DFT results

[GGA-PBE] Nb3W2Mo (P3m1), uniaxially strained by +0.8% along [11-20]: near-Fermi-level density of states (DOS, window half-width ≈ 0.2 eV) = 0.656 states/eV per atom, strain-induced change in total energy = 0.630 meV atom⁻¹, tension-positive uniaxial stress = 1.540 GPa
[GGA-PBEsol] Sn3N4 (tin nitride) (P31c): calculated density = 5.790 g/cm³, average distance from each atom to its closest neighbor = 2.030 Å, a = 9.105 Å, c lattice constant = 6.586 Å, mean Sn-site bond distance (CN = 4) = 2.041 Å; vs lab value: Sn3N4 (γ, spinel, Fd-3m): density 7.42 g/cm³